{"compound": "intermetallic Sc2Mg2Ru", "space_group": "I4/mmm, No. 139", "system": "99Ru Mössbauer spectrum", "method": "r2SCAN", "isomer shift at Ru nuclei with respect to a metallic Ru absorber [mm/s]": 0.01, "e²qQ for Ru [mm/s]": 0.48, "electric field gradient Vzz at Ru [×10²¹ V/m²]": 6.22, "asymmetry parameter of the electric field gradient at Ru": 0.00}
{"compound": "EuMgRuH6", "space_group": "F-43m", "system": "99Ru Mössbauer spectrum", "method": "r2SCAN", "isomer shift at Ru nuclei with respect to a metallic Ru absorber [mm/s]": -0.15, "e²qQ for Ru [mm/s]": 0.00}
{"compound": "Ta2NbRu", "space_group": "P4/mmm", "system": "99Ru Mössbauer spectrum", "method": "r2SCAN", "isomer shift at Ru nuclei with respect to a metallic Ru absorber [mm/s]": 0.01, "e²qQ for Ru [mm/s]": 0.73, "electric field gradient Vzz at Ru [×10²¹ V/m²]": 9.39, "asymmetry parameter of the electric field gradient at Ru": 0.00}
{"compound": "strontium indium ruthenium oxide Sr2InRuO6", "space_group": "P2_1/c, No. 14", "system": "99Ru Mössbauer spectrum", "method": "r2SCAN", "isomer shift at Ru nuclei with respect to a metallic Ru absorber [mm/s]": 0.04, "e²qQ for Ru [mm/s]": 0.03}
{"compound": "intermetallic Ru2PdAl3", "space_group": "Cmmm, No. 65", "system": "99Ru Mössbauer spectrum", "method": "r2SCAN", "isomer shift at Ru nuclei with respect to a metallic Ru absorber [mm/s]": -0.46, "e²qQ for Ru [mm/s]": -0.21, "electric field gradient Vzz at Ru [×10²¹ V/m²]": -2.65, "asymmetry parameter of the electric field gradient at Ru": 0.07}
{"compound": "intermetallic La3RuGa2", "space_group": "Pnma, No. 62", "system": "99Ru Mössbauer spectrum", "method": "r2SCAN", "isomer shift at Ru nuclei with respect to a metallic Ru absorber [mm/s]": -0.08, "e²qQ for Ru [mm/s]": 1.08, "electric field gradient Vzz at Ru [×10²¹ V/m²]": 13.9, "asymmetry parameter of the electric field gradient at Ru": 0.67}
{"compound": "intermetallic LaRu", "space_group": "P6_3/mmc, No. 194", "system": "99Ru Mössbauer spectrum", "method": "r2SCAN", "isomer shift at Ru nuclei with respect to a metallic Ru absorber [mm/s]": 0.35, "e²qQ for Ru [mm/s]": 0.43, "electric field gradient Vzz at Ru [×10²¹ V/m²]": 5.56, "asymmetry parameter of the electric field gradient at Ru": 0.00}
{"compound": "calcium iron ruthenium arsenide CaFeRuAs2", "space_group": "I-4m2, No. 119", "system": "99Ru Mössbauer spectrum", "method": "r2SCAN", "isomer shift at Ru nuclei with respect to a metallic Ru absorber [mm/s]": -0.49, "e²qQ for Ru [mm/s]": 0.26, "electric field gradient Vzz at Ru [×10²¹ V/m²]": 3.31, "asymmetry parameter of the electric field gradient at Ru": 0.11}
{"compound": "intermetallic RuIr2", "space_group": "P-3m1, No. 164", "system": "99Ru Mössbauer spectrum", "method": "r2SCAN", "isomer shift at Ru nuclei with respect to a metallic Ru absorber [mm/s]": -0.09, "e²qQ for Ru [mm/s]": -0.02, "electric field gradient Vzz at Ru [×10²¹ V/m²]": -0.22, "asymmetry parameter of the electric field gradient at Ru": 0.00}
{"compound": "yttrium ruthenium palladium boride YRuPd2B", "space_group": "P4/mmm, No. 123", "system": "99Ru Mössbauer spectrum", "method": "r2SCAN", "isomer shift at Ru nuclei with respect to a metallic Ru absorber [mm/s]": -0.44, "e²qQ for Ru [mm/s]": -0.37, "electric field gradient Vzz at Ru [×10²¹ V/m²]": -4.79, "asymmetry parameter of the electric field gradient at Ru": 0.00}
{"compound": "intermetallic Zr6RuIn2", "space_group": "P-62m, No. 189", "system": "99Ru Mössbauer spectrum", "method": "r2SCAN", "isomer shift at Ru nuclei with respect to a metallic Ru absorber [mm/s]": 0.22, "e²qQ for Ru [mm/s]": 1.26, "electric field gradient Vzz at Ru [×10²¹ V/m²]": 16.2, "asymmetry parameter of the electric field gradient at Ru": 0.00}
{"compound": "Ru2ZnP", "space_group": "Cmcm", "system": "99Ru Mössbauer spectrum", "method": "r2SCAN", "isomer shift at Ru nuclei with respect to a metallic Ru absorber [mm/s]": -0.59, "e²qQ for Ru [mm/s]": -0.14, "electric field gradient Vzz at Ru [×10²¹ V/m²]": -1.77, "asymmetry parameter of the electric field gradient at Ru": 0.63}
{"compound": "intermetallic YScRu4", "space_group": "F-43m, No. 216", "system": "99Ru Mössbauer spectrum", "method": "r2SCAN", "isomer shift at Ru nuclei with respect to a metallic Ru absorber [mm/s]": 0.17, "e²qQ for Ru [mm/s]": -0.14, "electric field gradient Vzz at Ru [×10²¹ V/m²]": -1.81, "asymmetry parameter of the electric field gradient at Ru": 0.00}
{"compound": "yttrium ruthenium rhodium boride YRuRh2B", "space_group": "P4/mmm, No. 123", "system": "99Ru Mössbauer spectrum", "method": "r2SCAN", "isomer shift at Ru nuclei with respect to a metallic Ru absorber [mm/s]": -0.34, "e²qQ for Ru [mm/s]": -0.70, "electric field gradient Vzz at Ru [×10²¹ V/m²]": -9.08, "asymmetry parameter of the electric field gradient at Ru": 0.00}
{"compound": "RuZnGe4", "space_group": "I4/mcm", "system": "99Ru Mössbauer spectrum", "method": "r2SCAN", "isomer shift at Ru nuclei with respect to a metallic Ru absorber [mm/s]": -0.46, "e²qQ for Ru [mm/s]": 0.03}
{"compound": "sodium neodymium ruthenium oxide NaNd2RuO6", "space_group": "P2_1/c, No. 14", "system": "99Ru Mössbauer spectrum", "method": "r2SCAN", "isomer shift at Ru nuclei with respect to a metallic Ru absorber [mm/s]": 0.09, "e²qQ for Ru [mm/s]": 0.16, "electric field gradient Vzz at Ru [×10²¹ V/m²]": 2.03, "asymmetry parameter of the electric field gradient at Ru": 0.23}